Computed values

formula	space group	system	functional	remark	work function Φ [eV]
Fe2PtPdNi2	P4/mmm	(110) surface, 5.6 Å film	r²SCAN	-	4.79
Pd7AlGe2(100)	I4/mmm	film 4.0 angstroms in thickness	r2SCAN+D3(BJ)-ATM	-	4.62
BaSrPtGe(11-20)	R3m	film 8.8 angstroms in thickness	LDA	-	2.92
Ca3In3Sn2(110)	Cmcm	film 8.7 angstroms in thickness	BEEF-vdW	-	4.03
TaMo2C	P63/mmc	(11-20) surface, 6.0 Å film	HSE06	doubtful: the cells may differ in a second way, such as a distortion that only some of them made, so their differences needn't come from the stated change	3.64
Rh3Sn(100)	I4/mmm	film 5.9 angstroms in thickness	r²SCAN	-	4.71
La2AgCu	-	(110) slab, thickness ≈ 8 Å	GGA-PBEsol	-	3.01
CaAgF4(001)	I41/a	film 10.1 angstroms in thickness	OFR2	-	6.04
Zr5RhZn4(110)	P4/mmm	film 7.0 angstroms in thickness	HSE06	-	4.18
BaMg2AuZn(100)	I4mm	film 9.0 angstroms in thickness	HSE06	-	3.09
HfTa2Ge2	P4/mbm	(100) surface, 13.9 Å film	r²SCAN	-	4.40
Ca4IrCu(001)	C2/c	film 10.6 angstroms in thickness	optB88-vdW	-	2.67
SrY4In5	P4/mmm	(110) surface, 10.6 Å film	HSE06	-	3.49
PdAgF4	-	(100) slab, thickness ≈ 11 Å, indexed as {110} in the underlying tetragonal cell, Cl substituted for the outermost F	r²SCAN	-	6.02
GdCu2In	Fm-3m	(110) surface, 7.0 Å film	GGA-PBEsol	-	3.57
TiV6Mo5	-	(010) slab, approximately 13 Å thick, {110} in cubic notation, with manganese replacing the outermost vanadium	GGA-PBEsol	-	4.60
ScAl2(11-20)	P6/mmm	film 11.1 angstroms in thickness	GGA-PBEsol	-	4.32
CuInSn	-	(101) slab, t_film ≈ 11 Å, surface ∥ parent {111}_cubic	v2-sregTM	-	4.28
Pt4PdCu4	I4/mmm	(110) surface, 11.3 Å film	HSE06	-	4.99
NbS2	-	P substituting for S in a sheet, 1 in 24	LDA	doubtful	5.52
Ta3Nb8(001)	C2/m	film 6.2 angstroms in thickness	r2SCAN+SOC	-	3.74
Mo3Ru2Ni	P-6m2	(11-20) surface, 5.4 Å film	HISS	-	4.41
Ca3AuIn3Ge2(10-10)	P-62m	film 19.0 angstroms in thickness	r²SCAN	-	3.17
Ba2CoN2	-	(001) slab, thickness ≈ 13 Å, indices referred to the ordered cell	PBEsol+SOC	-	1.47